DFT results

Crystal	Space group	Case	Functional	Remark	Result
KNiCl3	C2/m	-	SevenNet-0 (machine-learned potential)	doubtful: it relaxed to a cell whose proportions differ from the given one's by over 8%	bulk modulus B_0 10 GPa
tantalum tungsten selenide Ta3WSe8	Cm	2D slab, 1 layer	HSE06+D3(BJ)	-	N(E) within ~0.2 eV of E_F 0.325 states/eV per atom
yttrium lutetium scandium oxide Y2LuScO6	P-6m2	-	PBEsol	-	second-order elastic constant C13 100.0 GPa; second-order elastic constant C33 220.3 GPa; second-order elastic constant C44 75.78 GPa; Hill-averaged Poisson ratio 0.309; polycrystalline longitudinal elastic wave velocity v_l 6.464 km s⁻¹; shear sound speed (polycrystalline) 3.396 km s⁻¹
Ca4NBiSe	Cmcm	H_i×, 28-atom cell, from the pure elements	PBEsol	-	formation energy E_f 0.54 eV